| compound | space group | functional | remark | energy of mixing from Cu2VS4 and Cu2VTe4 in the P-42m structure [meV/atom] |
|---|---|---|---|---|
| Cu2VTe2S2 | Cmm2 | optB88-vdW | doubtful: it includes the strain energy of another functional's geometry | -25.21 |